Simulation summary

Task: estimate the r²SCAN ΔSCF on r²SCAN+rVV10 geometries result for a surface Si atom (bonded to H and 3 Si; 0.9 Å below the adsorbate-free surface's top heavy atom) beside reacted NF3 (split into F2N (on Si) and F (on Si)) on Si(111):H with a single H on every topmost Si atom (coverage 0.87 per nm²) (remark: other products may be lower).
Answer: Si 2p3/2 XPS binding energy referred to the vacuum level of the surface before adsorption and calibrated to a single measured peak 104.14 eV, binding energy offset of the silicon 2p3/2 photoemission peak from the substrate's own peak 0.15 eV, initial-state contribution to the Si 2p3/2 core-level shift relative to the substrate peak -0.03 eV and final-state component of the Si 2p3/2 CLS (referenced to the substrate line) 0.18 eV

Task: estimate the RPBE ΔSCF on r²SCAN+rVV10 geometries result for a Si atom (in H7NSi3; bonded to 2 H and N, and to Si and Ni of the surface) of reacted trisilylamine (split into H7NSi3 (on Ni and Si), H (on Si) and H (on Ni)) on bare (010) surface of NiSi (space group Pnma, b < a and b < c) (coverage 0.89 per nm²) (remark: its lab check passed, but had no case like this; the thin slab distorts; the surface is metastable, as it has a lower form; other products may be lower).
Answer: Si 2p3/2 core-level binding energy relative to E_F (calibrated against one experimental peak) 100.64 eV and binding energy offset of the silicon 2p3/2 photoemission peak from the substrate's own peak 0.97 eV